Relaxed structures from a DFT study of an N vacancy near the interface of pseudomorphic Al0.5Ga0.5N on GaN(0001)

They can include metastable forms and reference structures, such as a clean host or a free molecule. Learned potentials proposed many of the starting structures, and made any amorphous part.

A periodic cell (Al80Ga240N319, charge +2, net moment 1 μB), relaxed in HSE06:
639
Lattice="12.7344 11.0283 0 -12.7344 11.0283 0 0 0 25.6158" pbc="T T T"
N 0.001 1.839 0.727
N -4.778 4.595 0.681
N -1.591 4.596 0.727
N 1.589 4.595 0.687
N 4.777 4.597 0.732
N -6.37 7.351 0.681
N -3.183 7.354 0.727
N -0.003 7.351 0.687
N 3.185 7.354 0.735
N 6.364 7.351 0.687
N -11.141 10.11 0.725
N -7.962 10.108 0.681
N -4.775 10.111 0.726
N -1.595 10.109 0.683
N 1.593 10.111 0.732
N 4.772 10.109 0.687
N 7.961 10.111 0.727
N 11.14 10.108 0.681
N -9.553 12.865 0.682
N -6.366 12.867 0.727
N -3.187 12.866 0.682
N 0.001 12.868 0.727
N 3.181 12.866 0.682
N 6.369 12.868 0.727
N 9.548 12.866 0.682
N -4.778 15.622 0.683
N -1.591 15.625 0.726
N 1.589 15.623 0.681
N 4.777 15.625 0.726
N -3.182 18.382 0.726
N -0.003 18.38 0.68
N 3.185 18.382 0.725
Ga -3.191 3.673 1.331
Ga 0.002 3.677 1.343
Ga 3.178 3.67 1.329
Ga -4.783 6.431 1.331
Ga -1.591 6.435 1.343
Ga 1.585 6.43 1.333
Ga 4.781 6.436 1.347
Ga -9.547 9.193 1.344
Ga -6.374 9.187 1.331
Ga -3.181 9.194 1.344
Ga -0.008 9.189 1.329
Ga 3.188 9.195 1.347
Ga 6.364 9.189 1.329
Ga 9.557 9.194 1.344
Ga -11.139 11.948 1.344
Ga -7.964 11.943 1.33
Ga -4.771 11.95 1.344
Ga -1.598 11.946 1.331
Ga 4.77 11.948 1.329
Ga 11.137 11.944 1.331
Ga 1.596 11.954 1.343
Ga 7.964 11.952 1.344
Ga -6.361 14.705 1.343
Ga -3.188 14.702 1.331
Ga 0.005 14.709 1.344
Ga 3.178 14.704 1.331
Ga 6.371 14.709 1.344
Ga -4.778 17.458 1.329
Ga -1.586 17.465 1.344
Ga 1.587 17.459 1.33
Ga 4.779 17.465 1.344
Ga -0.005 20.215 1.331
N -3.187 3.676 3.295
N -0.001 3.676 3.304
N 3.181 3.672 3.296
N -4.779 6.433 3.294
N -1.593 6.434 3.304
N 1.589 6.432 3.306
N 4.777 6.435 3.314
N -9.55 9.191 3.302
N -6.37 9.189 3.294
N -3.183 9.192 3.303
N -0.005 9.191 3.296
N 3.185 9.192 3.314
N 6.367 9.191 3.296
N 9.553 9.192 3.303
N -11.142 11.948 3.303
N -7.961 11.945 3.295
N -4.774 11.948 3.303
N -1.595 11.948 3.295
N 4.773 11.95 3.295
N 7.961 11.95 3.303
N 11.14 11.946 3.295
N 1.592 11.952 3.303
N -6.364 14.704 3.303
N -3.186 14.704 3.295
N 0.001 14.707 3.303
N 3.181 14.704 3.294
N 6.368 14.707 3.303
N -4.775 17.46 3.295
N -1.59 17.463 3.302
N 1.59 17.461 3.294
N 4.776 17.463 3.302
N -0.002 20.217 3.294
Ga -0.002 1.834 3.924
Ga -4.776 4.597 3.928
Ga -1.596 4.594 3.924
Ga 1.59 4.588 3.92
Ga 4.776 4.586 3.916
Ga -6.369 7.353 3.929
Ga -3.189 7.353 3.925
Ga -0.008 7.356 3.92
Ga 3.182 7.352 3.921
Ga 6.376 7.356 3.919
Ga -11.144 10.107 3.925
Ga -7.959 10.108 3.929
Ga -4.779 10.108 3.925
Ga -1.596 10.113 3.927
Ga 1.584 10.116 3.916
Ga 4.782 10.117 3.92
Ga 7.962 10.112 3.923
Ga 11.145 10.109 3.928
Ga -9.551 12.861 3.927
Ga -6.368 12.862 3.924
Ga -3.184 12.868 3.928
Ga -0.004 12.869 3.924
Ga 3.184 12.871 3.927
Ga 6.368 12.87 3.924
Ga 9.552 12.868 3.928
Ga -4.773 15.623 3.927
Ga -1.593 15.624 3.925
Ga 1.592 15.626 3.929
Ga 4.774 15.625 3.925
Ga -3.181 18.381 3.924
Ga 0.002 18.381 3.928
Ga 3.182 18.38 3.925
N -0.001 1.835 5.889
N -4.775 4.597 5.89
N -1.593 4.595 5.89
N 1.589 4.586 5.89
N 4.776 4.586 5.888
N -6.369 7.353 5.89
N -3.188 7.353 5.889
N -0.01 7.356 5.89
N 3.183 7.352 5.918
N 6.376 7.356 5.889
N -11.143 10.108 5.888
N -7.96 10.108 5.89
N -4.778 10.109 5.888
N -1.595 10.111 5.891
N 1.583 10.116 5.888
N 4.782 10.117 5.889
N 7.96 10.111 5.889
N 11.143 10.109 5.89
N -9.551 12.864 5.891
N -6.368 12.863 5.889
N -3.185 12.867 5.891
N -0.004 12.869 5.889
N 3.183 12.868 5.891
N 6.369 12.869 5.889
N 9.552 12.867 5.891
N -4.775 15.623 5.892
N -1.594 15.624 5.888
N 1.591 15.624 5.89
N 4.774 15.624 5.888
N -3.182 18.382 5.888
N 0.001 18.381 5.89
N 3.182 18.38 5.888
Ga -3.187 3.676 6.518
Ga -0.009 3.667 6.515
Ga 3.183 3.666 6.512
Ga -4.781 6.434 6.518
Ga -1.605 6.43 6.515
Ga 1.565 6.418 6.471
Ga 4.801 6.418 6.469
Ga -9.552 9.188 6.519
Ga -6.369 9.189 6.519
Ga -3.189 9.191 6.517
Ga -0.009 9.196 6.511
Ga 3.182 9.222 6.469
Ga 6.375 9.196 6.511
Ga 9.554 9.191 6.517
Ga -11.144 11.942 6.517
Ga -7.959 11.942 6.518
Ga -4.776 11.944 6.518
Ga 11.141 11.945 6.518
Ga -1.595 11.951 6.517
Ga 1.587 11.96 6.514
Ga 4.778 11.961 6.515
Ga 7.96 11.95 6.517
Ga -6.36 14.695 6.514
Ga -3.181 14.704 6.518
Ga -0.001 14.709 6.517
Ga 3.183 14.71 6.518
Ga 6.366 14.709 6.517
Ga -4.763 17.459 6.514
Ga -1.588 17.462 6.517
Ga 1.593 17.463 6.519
Ga 4.773 17.463 6.519
Ga 0.001 20.218 6.519
N -3.185 3.677 8.48
N -0.002 3.676 8.483
N 3.183 3.676 8.48
N -4.777 6.433 8.479
N -1.594 6.433 8.483
N 1.578 6.426 8.481
N 4.789 6.425 8.482
N -9.552 9.19 8.482
N -6.368 9.19 8.48
N -3.185 9.19 8.482
N -0.002 9.191 8.479
N 3.182 9.207 8.482
N 6.367 9.191 8.479
N 9.55 9.19 8.481
N -11.144 11.946 8.482
N -7.96 11.947 8.48
N -4.776 11.947 8.482
N -1.593 11.948 8.479
N 1.591 11.949 8.483
N 4.775 11.949 8.48
N 7.958 11.948 8.481
N 11.141 11.947 8.479
N -6.367 14.704 8.483
N -3.184 14.705 8.48
N -0.001 14.706 8.481
N 3.183 14.705 8.48
N 6.366 14.706 8.481
N -4.775 17.461 8.48
N -1.592 17.461 8.481
N 1.591 17.461 8.48
N 4.774 17.461 8.482
N -0.001 20.218 8.48
Ga 3.183 7.353 8.791
Ga -0.004 1.829 9.109
Ga -4.777 4.597 9.11
Ga -1.599 4.592 9.11
Ga 1.59 4.576 9.096
Ga 4.775 4.574 9.098
Ga -6.37 7.353 9.111
Ga -3.194 7.353 9.109
Ga -0.019 7.362 9.096
Ga 6.387 7.362 9.095
Ga -11.144 10.104 9.114
Ga -7.96 10.106 9.111
Ga -4.781 10.107 9.113
Ga -1.602 10.115 9.108
Ga 1.572 10.122 9.098
Ga 4.793 10.123 9.096
Ga 7.967 10.114 9.111
Ga 11.146 10.109 9.11
Ga -9.551 12.855 9.109
Ga -6.368 12.858 9.109
Ga -3.185 12.867 9.11
Ga -0.007 12.873 9.109
Ga 3.184 12.875 9.107
Ga 6.37 12.873 9.108
Ga 9.552 12.867 9.11
Ga -4.77 15.621 9.107
Ga -1.592 15.624 9.113
Ga 1.592 15.627 9.111
Ga 4.773 15.626 9.113
Ga -3.177 18.382 9.108
Ga 0.003 18.381 9.111
Ga 3.181 18.379 9.114
N -0.001 1.833 11.072
N -4.772 4.597 11.07
N -1.592 4.596 11.075
N 1.602 4.597 11.062
N 4.762 4.593 11.066
N -6.367 7.354 11.07
N -3.19 7.355 11.072
N 0.005 7.362 11.062
N 6.366 7.362 11.06
N -11.146 10.107 11.075
N -7.959 10.11 11.07
N -4.78 10.108 11.075
N -1.589 10.109 11.069
N 1.582 10.101 11.066
N 4.782 10.104 11.06
N 7.954 10.107 11.074
N 11.144 10.11 11.069
N -9.55 12.871 11.069
N -6.374 12.861 11.072
N -3.185 12.868 11.07
N -0.009 12.865 11.072
N 3.185 12.864 11.069
N 6.369 12.865 11.072
N 9.554 12.868 11.07
N -4.778 15.627 11.069
N -1.598 15.623 11.075
N 1.592 15.623 11.07
N 4.772 15.62 11.076
N -3.185 18.383 11.072
N 0.002 18.382 11.07
N 3.18 18.378 11.075
Ga -3.192 3.672 11.716
Ga -0.022 3.651 11.708
Ga 3.18 3.657 11.727
Ga -4.787 6.432 11.716
Ga -1.626 6.428 11.708
Ga -9.55 9.188 11.704
Ga -6.373 9.188 11.715
Ga -3.19 9.195 11.706
Ga -0.02 9.198 11.727
Ga 6.38 9.198 11.727
Ga 9.557 9.195 11.705
Ga -11.141 11.94 11.706
Ga -7.964 11.938 11.716
Ga -4.774 11.943 11.705
Ga -1.602 11.949 11.716
Ga 11.138 11.941 11.716
Ga 1.581 11.982 11.707
Ga 4.784 11.979 11.719
Ga 7.966 11.951 11.705
Ga -6.344 14.679 11.706
Ga -3.182 14.701 11.716
Ga -0.001 14.712 11.704
Ga 3.18 14.711 11.716
Ga 6.369 14.712 11.705
Ga -4.744 17.454 11.718
Ga -1.584 17.463 11.704
Ga 1.59 17.461 11.715
Ga 4.774 17.463 11.704
Ga -0.001 20.216 11.716
Ga 1.42 6.336 11.783
Ga 4.942 6.339 11.767
Ga 3.184 9.384 11.767
N -3.212 3.66 13.681
N 0.033 3.696 13.654
N 3.152 3.66 13.682
N -4.805 6.416 13.681
N 1.559 6.416 13.684
N -1.559 6.453 13.654
N 4.803 6.452 13.657
N -9.521 9.208 13.658
N -6.399 9.173 13.681
N -3.154 9.208 13.657
N -0.032 9.173 13.682
N 3.213 9.207 13.657
N 6.336 9.173 13.681
N 9.58 9.209 13.657
N -7.991 11.931 13.681
N -1.624 11.93 13.681
N 4.744 11.925 13.678
N 11.113 11.931 13.681
N -11.113 11.966 13.657
N -4.747 11.966 13.657
N 1.621 11.96 13.654
N 7.99 11.965 13.657
N -6.342 14.725 13.654
N -3.219 14.689 13.68
N 0.028 14.721 13.657
N 3.152 14.683 13.681
N 6.398 14.721 13.657
N -4.811 17.447 13.677
N 1.56 17.443 13.681
N -1.564 17.479 13.657
N 4.805 17.478 13.658
N -0.031 20.201 13.681
Ga 0.002 1.833 14.284
Al -4.778 4.595 14.267
Ga -1.593 4.595 14.284
Al 1.589 4.571 14.286
Ga 4.776 4.572 14.3
Al -6.371 7.352 14.267
Ga -3.189 7.356 14.284
Al -0.024 7.364 14.286
Ga 3.185 7.354 14.287
Al 6.383 7.364 14.284
Ga -11.141 10.107 14.281
Al -7.962 10.106 14.267
Ga -4.778 10.111 14.282
Al -1.604 10.114 14.271
Ga 1.571 10.123 14.3
Al 4.792 10.118 14.284
Ga 7.971 10.117 14.285
Al 11.144 10.108 14.268
Al -9.553 12.855 14.271
Ga -6.366 12.862 14.284
Al -3.189 12.867 14.268
Ga -0.004 12.873 14.283
Al 3.181 12.868 14.27
Ga 6.374 12.872 14.283
Al 9.551 12.867 14.268
Al -4.776 15.622 14.27
Ga -1.591 15.626 14.281
Al 1.589 15.624 14.267
Ga 4.777 15.626 14.281
Ga -3.176 18.385 14.283
Al -0.001 18.38 14.267
Ga 3.185 18.381 14.28
N 0.028 1.857 16.236
N -4.808 4.576 16.16
N -1.563 4.613 16.235
N 1.559 4.579 16.165
N 4.802 4.614 16.238
N -6.4 7.333 16.16
N -0.032 7.334 16.165
N 6.331 7.333 16.163
N -3.154 7.368 16.235
N 3.211 7.369 16.225
N -11.115 10.128 16.236
N -7.992 10.092 16.16
N -4.747 10.127 16.235
N -1.624 10.09 16.161
N 1.62 10.123 16.238
N 4.74 10.088 16.163
N 7.985 10.125 16.236
N 11.108 10.091 16.16
N -3.217 12.848 16.16
N 3.15 12.845 16.159
N 9.517 12.848 16.16
N -9.584 12.85 16.162
N -6.34 12.886 16.236
N 0.029 12.881 16.235
N 6.394 12.881 16.235
N -4.811 15.606 16.16
N -1.565 15.639 16.235
N 1.558 15.603 16.16
N 4.803 15.639 16.235
N -3.159 18.397 16.235
N -0.035 18.362 16.16
N 3.211 18.397 16.235
Ga -3.196 3.67 16.81
Al 0.001 3.678 16.811
Ga 3.173 3.666 16.82
Ga -4.787 6.427 16.809
Al -1.591 6.435 16.811
Ga 1.579 6.427 16.82
Al 4.781 6.437 16.814
Al -9.547 9.193 16.803
Ga -6.378 9.184 16.808
Al -3.181 9.193 16.806
Ga -0.015 9.187 16.82
Al 3.189 9.195 16.813
Ga 6.36 9.187 16.818
Al 9.556 9.194 16.806
Al -11.139 11.949 16.806
Ga -7.969 11.94 16.811
Ga -1.603 11.943 16.811
Ga 4.764 11.946 16.814
Ga 11.131 11.941 16.81
Al -4.771 11.95 16.805
Al 1.596 11.955 16.81
Al 7.964 11.952 16.806
Al -6.359 14.706 16.81
Ga -3.193 14.699 16.81
Al 0.005 14.708 16.804
Ga 3.173 14.701 16.809
Al 6.371 14.708 16.804
Ga -4.782 17.454 16.814
Al -1.586 17.464 16.804
Ga 1.582 17.456 16.808
Al 4.779 17.465 16.803
Ga -0.01 20.213 16.808
N 0.034 3.697 18.698
N -1.557 6.453 18.698
N 4.806 6.454 18.698
N -9.518 9.21 18.695
N -3.15 9.21 18.697
N 3.216 9.208 18.698
N 9.583 9.21 18.696
N -11.109 11.968 18.697
N -4.743 11.968 18.696
N 1.625 11.966 18.697
N 7.992 11.967 18.696
N -6.335 14.726 18.698
N 0.032 14.723 18.695
N 6.401 14.723 18.695
N -1.56 17.481 18.695
N 4.809 17.48 18.694
N -3.215 3.658 18.765
N 3.151 3.659 18.769
N -4.807 6.415 18.764
N 1.561 6.416 18.767
N -6.399 9.172 18.764
N -0.032 9.172 18.768
N 6.334 9.172 18.767
N -7.992 11.93 18.765
N -1.624 11.929 18.765
N 4.743 11.928 18.766
N 11.11 11.93 18.765
N -3.217 14.687 18.765
N 3.151 14.684 18.764
N -4.81 17.444 18.766
N 1.559 17.443 18.763
N -0.033 20.201 18.764
Ga 0.007 1.842 19.34
Al -4.782 4.592 19.336
Ga -1.585 4.6 19.341
Al 1.584 4.591 19.343
Ga 4.784 4.6 19.344
Al -6.374 7.349 19.335
Al -0.008 7.349 19.343
Al 6.361 7.349 19.342
Ga -3.178 7.358 19.34
Ga 3.191 7.358 19.348
Ga -11.135 10.113 19.337
Al -7.966 10.105 19.336
Ga -4.769 10.114 19.338
Al -1.6 10.107 19.34
Ga 1.599 10.116 19.344
Al 4.769 10.107 19.342
Ga 7.968 10.115 19.341
Al 11.136 10.106 19.336
Al -9.558 12.861 19.34
Ga -6.36 12.87 19.34
Al -3.191 12.864 19.337
Ga 0.006 12.872 19.34
Al 3.177 12.864 19.339
Ga 6.375 12.872 19.34
Al 9.544 12.863 19.337
Al -4.782 15.62 19.34
Ga -1.584 15.629 19.338
Al 1.585 15.62 19.335
Ga 4.783 15.628 19.337
Ga -3.175 18.386 19.34
Al -0.006 18.377 19.335
Ga 3.191 18.385 19.336
N -4.811 4.575 21.227
N 1.556 4.576 21.231
N -6.403 7.332 21.226
N -0.035 7.332 21.231
N 6.33 7.332 21.23
N -7.995 10.09 21.226
N -1.627 10.089 21.229
N 4.739 10.089 21.23
N 11.106 10.09 21.227
N -9.586 12.847 21.229
N -3.219 12.847 21.227
N 3.148 12.846 21.229
N 9.515 12.846 21.227
N -4.812 15.604 21.229
N 1.556 15.603 21.226
N -0.036 18.361 21.226
N 0.029 1.857 21.298
N -1.562 4.613 21.298
N 4.805 4.614 21.3
N -3.154 7.37 21.298
N 3.213 7.37 21.302
N -11.113 10.128 21.296
N -4.746 10.127 21.296
N 1.622 10.126 21.3
N 7.988 10.127 21.298
N -6.338 12.885 21.298
N 0.03 12.884 21.297
N 6.396 12.884 21.297
N -1.562 15.641 21.296
N 4.805 15.641 21.295
N -3.155 18.398 21.297
N 3.213 18.398 21.295
Ga -3.195 3.67 21.867
Al 0.004 3.679 21.87
Ga 3.173 3.67 21.87
Ga -4.787 6.427 21.866
Al -1.588 6.436 21.87
Ga 1.58 6.427 21.872
Al 4.78 6.437 21.873
Al -9.546 9.193 21.866
Ga -6.378 9.184 21.865
Al -3.18 9.194 21.868
Ga -0.012 9.185 21.87
Al 3.188 9.194 21.873
Ga 6.357 9.185 21.87
Al 9.556 9.194 21.868
Al -11.138 11.95 21.868
Ga -7.97 11.941 21.867
Ga -1.603 11.942 21.867
Ga 4.765 11.943 21.868
Ga 11.131 11.941 21.866
Al -4.771 11.95 21.868
Al 1.596 11.951 21.87
Al 7.964 11.951 21.868
Al -6.362 14.707 21.87
Ga -3.194 14.699 21.867
Al 0.005 14.708 21.867
Ga 3.173 14.7 21.866
Al 6.371 14.708 21.867
Ga -4.785 17.456 21.868
Al -1.587 17.465 21.867
Ga 1.581 17.456 21.864
Al 4.78 17.465 21.866
Ga -0.011 20.213 21.865
N -3.218 3.657 23.824
N 0.035 3.697 23.764
N 3.149 3.658 23.828
N -4.81 6.414 23.823
N 1.558 6.415 23.829
N -1.557 6.454 23.764
N 4.809 6.454 23.767
N -9.516 9.211 23.76
N -6.402 9.171 23.823
N -3.149 9.211 23.762
N -0.034 9.171 23.828
N 3.218 9.21 23.767
N 6.333 9.171 23.827
N 9.585 9.211 23.762
N -7.993 11.928 23.824
N -1.626 11.928 23.824
N 4.741 11.928 23.826
N 11.108 11.928 23.824
N -11.108 11.968 23.762
N -4.741 11.968 23.762
N 1.626 11.968 23.764
N 7.994 11.968 23.762
N -6.333 14.725 23.764
N -3.218 14.685 23.824
N 0.034 14.725 23.761
N 3.149 14.685 23.823
N 6.402 14.725 23.761
N -4.81 17.443 23.826
N 1.557 17.442 23.822
N -1.557 17.482 23.761
N 4.81 17.482 23.76
N -0.034 20.199 23.823
Ga 0.005 1.84 24.389
Al -4.78 4.594 24.397
Ga -1.588 4.598 24.389
Al 1.587 4.593 24.401
Ga 4.781 4.598 24.392
Al -6.372 7.35 24.397
Ga -3.18 7.356 24.389
Al -0.005 7.35 24.401
Ga 3.188 7.356 24.394
Al 6.364 7.351 24.401
Ga -11.138 10.112 24.388
Al -7.963 10.107 24.397
Ga -4.772 10.113 24.389
Al -1.597 10.108 24.398
Ga 1.596 10.114 24.392
Al 4.771 10.108 24.401
Ga 7.965 10.114 24.389
Al 11.139 10.107 24.397
Al -9.555 12.863 24.398
Ga -6.362 12.869 24.389
Al -3.188 12.865 24.398
Ga 0.004 12.871 24.389
Al 3.179 12.866 24.398
Ga 6.373 12.871 24.389
Al 9.547 12.865 24.398
Al -4.779 15.621 24.398
Ga -1.587 15.627 24.389
Al 1.588 15.622 24.397
Ga 4.78 15.628 24.388
Ga -3.177 18.384 24.389
Al -0.004 18.379 24.396
Ga 3.188 18.384 24.388
